Computed values

Within r²SCAN+rVV10, an unsupported (100) nanosheet comprising 6 cationic layers of orthorhombic Pca21-Hf0.5Zr0.5O2 (polar axis c, Hf and Zr in alternate planes, 1×2 cell, bare, doped with 2 In for Hf and 1 O vacancy per 51 Å² cell, dopants in the second cation layer at the face with the lower vacuum level before doping) (remark: this method missed its lab check; the doped film is only metastable with the dopants in the middle; includes a rearrangement of a face with the dopants in the middle) is found to have an E_seg(In) vs. slab center, negative means segregation is favored of -0.092 eV per In.